interstitial C defect in the near-interface region of a SiO2/4H-SiC(1-100) stack, 5.1 Å into the amorphous SiO2 from interface 2, bonded to 1 O + 1 Si at charge +2, bonded to 1 O + 2 Si at charge -2; TASK (remark: one site in one model; includes a wider rearrangement of the stack; the defect moves or rebonds away from this site; not converged with the cell's size; the same calculation in HSE06 missed its lab check); effective correlation energy U_eff at charge state +1 -0.38 eV